First-principles data

## amorphous In-Ga oxide (In:Ga = 1:2), O atom (bonded to 1 In and 2 Ga at 1.85 to 2.06 Å), defect-free, quenched sample 3
r2SCAN meta-GGA results
remark: such values missed their lab check; a learned potential made the glass
oxygen-17 quadrupolar coupling C_Q: 5.30 MHz
quadrupolar asymmetry parameter ηQ: 0.17

## Ge(111) with one H atom bonded to every first-layer Ge atom, reaction Ge-H* + Ti(NMe2)4 → Ge-Ti(NMe2)3* + HNMe2 (ligand exchange on a hydrogen-ended surface), 1.25 nm² cell
r²SCAN+rVV10 results
Ti-Ge bond length of the newly formed bond in the product: 2.72 angstrom

## oxygen vacancy (V_O) close to the interface between amorphous SiO2 and amorphous InGaZnO4 (model 2), 0.5 Å into the amorphous InGaZnO4 from interface 2, total charge 0, reaction: the O vacancy + H2 → 2 H on its cations
r²SCAN+rVV10 results
remark: one path at one site in one model; not checked against measurements
forward energy barrier: 1.18 eV
Ea,rev: 2.16 eV
ΔE = E_final − E_initial: -0.98 eV

## cyclo[CH(CH3)CH2CH2CH2CH2]* splitting into cyclo[C(CH3)CH2CH2CH2CH2]* and H* on Si-terminated HfSi(210) (lattice axes b < c < a)
optB88-vdW//rev-vdW-DF2 results
remark: the same calculation in rev-vdW-DF2 missed its lab check
intrinsic activation energy of the surface step, from the adsorbed reactant: 1.13 eV
energy of the activated complex relative to the reactant in the gas phase: 0.37 eV

## a bilayer of GaSe-type Ga2SSe (Se-Ga-Ga-S from the bottom) on GaSe in AbbA CbbC stacking, sites lettered from the bottom, anions in capitals, strained to a common lattice
rev-vdW-DF2 with spin-orbit coupling results
remark: not checked against measurements
computed energy gap: 1.44 eV

## wurtzite Al0.75Sc0.25N with Zn on 2.08% of the cation sites and Zr on 2.08% of the cation sites, stress-free, one quasi-random Al34Sc12ZrZnN48 cell
HSE06 on r²SCAN+rVV10 geometries results
remark: this method missed its lab check
computed energy gap (counting any defect levels): 4.53 eV

## amorphous In-Ga-Zn-O (In:Ga:Zn = 3:2:1), In atom (with a share of the trapped electrons; neighbours O at 2.13, 2.14, 2.35, 2.37 and 2.48 Å; nearest metal In at 2.98 Å; 5.54 Å from the defect) at interstitial H (charge -1; as a hydroxyl; nearest metals Ga at 2.5 Å, Ga at 2.6 Å, Ga at 2.6 Å, In at 2.8 Å and In at 2.8 Å)
HSE06 on r²SCAN geometries results
remark: such values missed their lab check, which had only other elements; a learned potential made the glass; it may ionize in a larger cell; metals trap two of the electrons, and in HSE06 such forms are almost never as stable as charge +1; includes a lasting rearrangement of the glass
¹¹⁵In nuclear quadrupole coupling constant (C_Q): 220 MHz
quadrupolar asymmetry parameter ηQ: 0.33

## gas-phase dissociative ionization e⁻ + Ru(CO)3(NCMe) → Ru(CO)2(NCMe)⁺ (rearranged) + CO + 2 e⁻, NCMe: acetonitrile
PBE0-D3(BJ)//ωB97X-D3(BJ) results
remark: not checked against measurements
thermochemical threshold at 0 K: 8.13 eV

## monoclinic HfO2, Si(Hf)–Si(Hf) complex, net spin 1 μB at charge -1 and 0 μB at charge -2
r2SCAN meta-GGA results
remark: one charge is never the lowest (negative U); the host also self-traps holes; such values missed their lab check
spectral width of the emission at T = 0 K (h⁺ capture, initial q = -2): 0.58 eV

## β-Si3N4, Ti(Si)–C(Si) complex, charge +1, spin 1/2, about C1 symmetry
PBEsol on HSE06 geometries results
sum of C atomic spin populations: 0.00 electrons
sum of N atomic spin populations: 0.97 electrons
sum of Si atomic spin populations: 0.03 electrons
sum of Ti atomic spin populations: 0.00 electrons

## α-quartz SiO2, Li(i)–Sn(Si) complex, in its lowest form at each charge
HSE06 hybrid DFT results
remark: not checked against measurements
relaxation volume in charge state 0: 36.1 Å^3

## an antiparallel bilayer of MgCl2 on GaS in AbbA BaC stacking, sites lettered from the bottom, anions in capitals, strained to a common lattice
rev-vdW-DF2 results
remark: not checked against measurements
valence-band maximum (VBM) vs. vacuum above the slab: -6.307 eV
EC − E_vac,top: -3.913 eV